Simulation summary

Calculations on a surface O atom (bonded to H and 5 Mg; donating 2 H bonds to O; 0.1 Å above the adsorbate-free surface's top heavy atom) beside reacted HCOOH (split into CHO2 (on Mg) and H (on O)) on clean MgO(100) surface (coverage 0.71 per nm²) with PBEsol ΔSCF on r2SCAN+rVV10 geometries (remark: other products may be lower) yield an O 1s BE (vs. E$_{vac}$ of the adsorbate-free surface, one-point calibration to experiment) of 536.37 eV and a binding energy offset of the oxygen 1s photoemission peak from the substrate's own peak of 2.33 eV.
With r²SCAN, we obtain for an In atom (bonded to 6 O at 2.07 to 2.60 Å) in a-In-Ga-O (cation ratio In:Ga = 3:1) (defect-free, quenched sample 3) (remark: such values missed their lab check, which had only other elements; a learned potential made the glass) a ¹¹⁵In quadrupolar coupling constant C_Q of 233 MHz and a η$_{Q}$ of 0.41.
With CCSD(T)//ωB97X-D3(BJ), we obtain for the gas-phase electron-impact dissociative ionization CoH$_{2}$Cl + e⁻ → CoHCl⁺ (rearranged) + H + 2e⁻ (remark: not checked against measurements; some of this molecule's thresholds have a large triples correction; a ground state's spin is unsure; a species has a lower, rearranged form) a thermochemical threshold E$_{th}$(0 K) of 9.73 eV.
Calculations on the gas-phase ligand exchange Ru(C2H5)Cp(CO)2 + AlH3 → RuHCp(CO)2 + AlH2(C2H5) with ωB97M-V//ωB97X-D3(BJ) yield a κ$_{Eckart}$ (highest TS, 100 °C) of 1.1, a κ$_{Eckart}$ (highest TS, 200 °C) of 1.1, a κ$_{Eckart}$ (highest TS, 300 °C) of 1.1 and a κ$_{Eckart}$ (highest TS, 400 °C) of 1.
With TASK on r2SCAN geometries, we obtain for SiGe (F-43m) with Bi on 3.12% of the Si sites (7.3×10²⁰ cm⁻³) (ordered alloy, periodic array of neutral dopants, at the undoped r2SCAN lattice, no spin-orbit coupling) (remark: not checked against measurements) a cell volume times rms matrix element of the dopant potential between conduction states separated by 0.57 Å⁻¹ and lying 0.04 eV from the band edge of 68 eV Å³.
Calculations on vapor-phase BH$_{3}$ addition to WOCl$_{4}$ producing WH(BH$_{2}$O)Cl$_{4}$ with CCSD(T)//ωB97X-D3(BJ) (remark: not checked against measurements; its basis overbinds saddles with such heavy atoms, so the barrier is probably too low) yield a TS enthalpy at 298 K relative to separated reactants (singlet pathway, step 1 of 2) of 9.4 kJ mol⁻¹.
Calculations on the W$_{Hf}$–H$_{i}$ complex in m-HfO$_{2}$ (charge -1, C1 symmetry, local vibrational mode: the 2nd highest of 2, a bend or wag of H across its bond to W) with r²SCAN yield a ν$_{harm}$ of 1223 1/cm and a harmonic wavenumber with deuterium substituted for the hydrogen atom of the defect of 888 1/cm.
With r²SCAN, we obtain for In/Ta co-doped orthorhombic Pbcn ZrO$_{2}$ with 6.25% In and 6.25% Ta on the cation sites (stress-free, one quasi-random Zr28In2Ta2O64 cell) (remark: not checked against measurements) an energy relative to the polar orthorhombic Pca2_1 phase of 46.3 meV per formula unit.
Calculations on an O atom (bonded to 2 In, 1 Ga and 1 Zn; 3.09 Å from the defect) at an O vacancy holding two H (charge 0; as two H on metals; the missing O was bonded to 2 In and 2 Zn; nearest metals Zn at 2.1 Å, Zn at 2.2 Å, In at 2.2 Å, In at 2.5 Å and Zn at 3.5 Å) in a-InGaZnO (In:Ga:Zn = 1:1:2) with r²SCAN (remark: not checked against measurements; a learned potential made the glass; with the core hole its sign may differ) yield an O 1s binding energy shift in the initial-state approximation, relative to the O mean in the pristine film of 0.58 eV and an initial-state O 1s core-level shift (CLS) from the same atom's binding energy in the pristine structure of 0.04 eV.
Calculations on the reaction Si-C + CH3OH → Si-OCH3 + H-C of one molecule with one Si-C bond in hydrogenated amorphous silicon carbonitride (SiCN:H) with 39% H (modelled as Si36N22C28H54) (at one 1.89 Å bond picked for a low product, with the attacked Si bonded to 1 H, 1 N and 2 C, and the leaving C to 1 H and 3 Si at angles of 90°, 110° and 146° to the bond) with transition-state theory on r2SCAN+rVV10 (remark: not checked against measurements; the glass is a bond-switching model; may be several orders of magnitude too high; no tunnelling or back reaction) yield a lg k at 25 °C (rate constant k in s⁻¹, reactant molecule already beside the bond) of -15.2 and a log10 of the reaction rate per bond in s⁻¹ at 25 °C, in equilibrium with the gas at 1 bar of -15.2.
With ωB97X-D3(BJ), we obtain for gaseous SbS2⁺ (singlet, rearranged, cation of: antimony disulfide) an ω_1 (harmonic, 3 modes in ascending order) of 362 1/cm, an ω_2 (harmonic, 3 modes in ascending order) of 370 1/cm and an ω_3 (harmonic, 3 modes in ascending order) of 558 1/cm.
With r2SCAN+rVV10, we obtain for antipolar orthorhombic (Pbca) ZrO2 with Ge on 9.38% of the cation sites (stress-free, one quasi-random Zr29Ge3O64 cell) a Ge effective coordination number of 5.3, a d$_{mean}$(Ge), bond length of 1.912 Å, a Zr effective coordination number of 6.8, a d$_{mean}$(Zr), bond length of 2.145 Å, an O effective coordination number of 3.3 and a d$_{mean}$(O), bond length of 2.114 Å.
Calculations on gaseous BH2(vinyl)⁺ (doublet, cation of: vinylborane) with ωB97X-D3(BJ) yield a Hirshfeld charge q(B) of 0.30 e, a lowest Hirshfeld charge on a terminal H atom bonded to the central B of 0.02 e, a highest Hirshfeld (stockholder) charge on a single-atom hydrogen ligand of the boron center of 0.03 e, a Hirshfeld charge of the vinyl ligand of 0.65 e, a spin population (Hirshfeld) of the boron atom of 0.06 and a lowest Hirshfeld spin on a single terminal H at the B centre of 0.02.
Calculations on 4-layer WSe$_{2}$ with AbA BcB CbC AcA stacking (sites lettered from the bottom, anions in capitals) with r2SCAN+rVV10 (remark: not checked against measurements) yield a computed band-gap energy of 1.28 eV.
With PBEsol on HSE06 geometries, we obtain for interstitial H (charge +1; 1.2 Å into the amorphous SiO2 from the interface; nearest its centre are H at 0.0 Å, O at 1.0 Å and Si at 2.3 Å) in a stack of Si(110) with an overlayer of SiO$_{2}$ (remark: atoms' shifts narrowly missed their lab check; one small model of the interface) a defect-induced initial-state ΔE$_{B}$(O 1s) for one atom at a distance of 1.0 Å from the defect center of 2.91 eV, a defect-induced initial-state ΔE$_{B}$(Si 2p) for one atom at a distance of 2.3 Å from the defect center of 1.26 eV, a defect-induced O 1s BE shift without final-state effects (one atom 2.5 Å from the defect center, lower signed value of the 2 site types there) of 0.60 eV, an initial-state contribution to the defect-induced O 1s binding-energy shift ΔE$_{B}$ of an individual atom 2.5 Å from the defect center (algebraically higher of 2 distinct shifts at that distance) of 0.71 eV, a defect-induced initial-state ΔE$_{B}$(Si 2p) for one atom at a distance of 2.5 Å from the defect center of 0.92 eV and a defect-induced initial-state ΔE$_{B}$(O 1s) for one atom at a distance of 2.6 Å from the defect center of 0.55 eV.
With r²SCAN, we obtain for substitutional F at the O site in low-density amorphous InGaZnO$_{4}$ (ρ = 5.53 g/cm³) (charge +1, as a fluoride ion, with F bonded to Ga at 2.00 Å, In at 2.33 Å, In at 2.42 Å, In at 2.48 Å) (remark: a learned potential made the glass) a highest harmonic LVM wavenumber of the defect in a rigid host of 409 1/cm and a q$_{Bader}$ of that F of -0.82 e.
Calculations on the etch step (*Ge)2(*SiH)SiH + H2O2(g) → (*Ge)2SiH(OH) + *SiH(OH) (H2O2 breaking the Si-Si dimer bond; Ge in place of two of the site's Si neighbours) on Si(100)-(2×1), with one H on each dimer atom (1.18 nm² cell) with r2SCAN+rVV10 (remark: other bonds change too) yield a zero-point vibrational energy correction to the reaction energy, separated reactants to product of 0.05 eV.
With ωB97X-D3(BJ), we obtain for the gas-phase ligand exchange Pt(CH3)3Cp + SiH2Cl2 → Pt(CH3)2CpCl + SiH2ClCH3 a molar activation entropy from infinitely separated reactants along the singlet reaction path at 1 bar and 298 K of -200.6 J/(mol K) and a zero-point energy of the singlet transition state relative to the separated reactants of 3.4 kJ mol⁻¹.
With rev-vdW-DF2//r2SCAN+rVV10, we obtain for the etch step (*Ge)GeH3 + H(g) → *Ge• + GeH4(g) (H• breaking the last Ge-Ge back bond; once the site has reacted with 2 H2) on H-terminated Si$_{0.5}$Ge$_{0.5}$(100)-(2×1) surface with one H per dimer atom (1.22 nm² cell) (remark: r2SCAN+rVV10 missed its lab check on barriers; its electronic state is in doubt; no saddle was found; one random arrangement of the alloy; semilocal DFT tends to lower or remove radicals' barriers) a maximum energy climb along the path through desorption, from any state to a later one of 0.24 eV.
With PBEsol + Landauer transport, we obtain for the Σ7(321)[-111] symmetric tilt GB of CsCl-type RuAl with S replacing Al (3.0 solute atoms per nm²) (remark: the same calculation in r2SCAN missed its lab check on pure metals' clean boundaries; may not be converged) a Δγ$_{GB}$ (specific resistance change from the clean GB) of -0.020 fΩ m², an AR of 1.04 fΩ m², a mean electron reflectivity of 58.8 % and a Landauer conductance per unit cross-sectional area of 0.5633 ×10¹⁵ S/m².
Calculations on hydrogenation of the surface acac ligand to Hacac* by N$_{2}$H$_{4}$*, leaving NH$_{2}$NH*, on Rh(211) (Hacac: acetylacetone (enol), acac: acetylacetonate) with rev-vdW-DF2 yield a N-H separation at the saddle point for the dissociating bond of 1.56 Å, an O–H distance in the transition state, forming bond of 1.07 Å, an imaginary frequency of the transition state (magnitude, rigid slab) of 177 1/cm, a transition-state net Bader charge of the adsorbate of -0.54 e and an E$_{ZPE}$(TS) − E$_{ZPE}$(IS) of -0.08 eV.
Calculations on gaseous GaMe2(SiMe3) (name: dimethyl(trimethylsilyl)gallium) with binary-encounter-Bethe (BEB) theory on Hartree-Fock orbitals with an ωB97M-V threshold (remark: not checked against measurements) yield a total electron-impact ionization cross section at 10 eV of 0.404 Å², a total electron-impact ionization cross section at 12 eV of 1.14 Å², a total electron-impact ionization cross section at 15 eV of 2.92 Å², a total electron-impact ionization cross section at 20 eV of 8.05 Å², a total electron-impact ionization cross section at 30 eV of 14.9 Å² and a total electron-impact ionization cross section at 50 eV of 20.4 Å².
With r2SCAN on HSE06 geometries, we obtain for a vacancy of Si next to interstitial F in 4H-SiC [P63mc] (4H polytype, charge -2, spin 1/2, on the quasi-cubic site of Si, about Cs symmetry, nucleus: Si with 4 C at 1.86 to 1.89 Å, 4.55 Å from the atom with the most spin, mean of 2 alike) a site spin magnetisation (Voronoi-cell integration) of 0.007 electrons.
Calculations on the etch step (*O)3Si(OH) + HF(g) + HF(g) → (*O)2SiF(OH) + *OH + HF(g) (HF breaking the Si-O back bond, with a second HF as the proton's relay) on amorphous SiO$_{2}$ with a surface OH concentration of 4.1 × 10¹⁴ cm⁻² (at a site where one Si atom starts bonded to O at 1.60, O at 1.63, O at 1.64, O at 1.64 Å, 1.45 nm² cell) with transition-state theory on RPBE//r2SCAN+rVV10 (remark: r2SCAN+rVV10 missed its lab check on barriers; one patch of a glass that a learned potential made; one site of one small amorphous model; the surface is metastable, as it has a lower form) yield a lg(k/s⁻¹) at 25 °C, reactant already adsorbed of -3.2 and a lg(k/s⁻¹) at 250 °C, reactant already adsorbed of 3.3.